Computed values

FrSbF<sub>6</sub> (#148); r²SCAN; energy above hull (E<sub>hull</sub>): 0.0 meV atom⁻¹; mass density: 5.01 g cm⁻³; E<sub>form</sub> (SOC): -2.775 eV atom⁻¹